Calculated properties

HSE06 gives C10H8O6Pb [C2/c] a theoretical smallest direct gap of 5.21 eV, a theoretical band-gap energy (incl. SOC) of 5.07 eV and a theoretical lowest direct bandgap including spin-orbit interaction of 5.14 eV. r2SCAN predicts that GaCu2BaGe [P4/nmm] has a reflection dip wavelength λ_dip of 440 nm and a R at the reflectance dip of 32 %. r2SCAN+rVV10 gives Ti2PtSe6 [C2/m] an average volume per atom of 23 A^3/atom. r2SCAN+rVV10 predicts that C11H12ClNO3 [P-1] has an occupation n_2p per N atom of 1.8, a nitrogen 2p band centre (filled states only, valence band top at zero) of -7.60 eV, an occupation n_3p per Cl atom of 5.2 and a chlorine 3p band centre (filled states only, valence band top at zero) of -2.07 eV. r2SCAN+rVV10 gives Ga2CuSe3Br [Cm] a hole effective mass along b of 0.31 m_0, a valence-band hole effective mass at an angle of 2° to c of 1.6 m_0 and a hole effective mass m_h* at 2° from the (100) normal of 34 m_0. r2SCAN+rVV10 predicts that TlOsH2Br8 [C2/m] has an average Bader volume of Tl of 31.8 Å^3, an average Bader volume of Os of 14.8 Å^3, an average Bader volume of H of 4.7 Å^3 and an average Bader volume of Br of 34.1 Å^3. r2SCAN predicts that Zr8Rh [I4/mmm] has a PDOS(E_F) of zirconium 4d orbitals per eV per atom of Zr of 1.30 and a PDOS(E_F) of rhodium 4d orbitals per eV per atom of Rh of 0.37. r2SCAN+rVV10 shifted to the HSE06 gap gives IrPdSe6 [P-1] a static refractive index n(0) of 3.67, an ion-clamped dielectric constant of 13.4, a n at 589 nm of 3.87, a long-wavelength Δn of 0.611, a Δn(589 nm) of 0.948 and an optical absorption edge at 1 μm⁻¹ (direct transitions only) of 1.02 eV.